When Er-doped m-ZrO2 (P21/c), 18.8 cat% Er, with 4.69% compensating O vacancies (relaxed lattice parameters and positions (zero stress), one Zr26Er6O61 SQS, no configurational averaging) is calculated with r2SCAN+rVV10, the direction-averaged clamped-strain static permittivity is 18.6, the lowest eigenvalue of the clamped static dielectric tensor is 16.4, the intermediate principal static dielectric constant (strain-clamped) is 19.1 and the maximum principal static dielectric constant, strain-clamped is 20.2.